{"formula": "copper scandium aluminum oxide Cu₂ScAl₃O₈", "sg": "R-3m, no. 166", "xc": "PBEsol", "volume [Å³ per atom]": 10.0}
{"formula": "Ta-Os-Fe-Ir compound Ta₄OsFe₂Ir", "sg": "R-3m, no. 166", "case": "-1.2% uniaxial strain along [0001]", "xc": "PET-OMat-S (machine-learned potential)", "volume [Å³ per atom]": 15.6}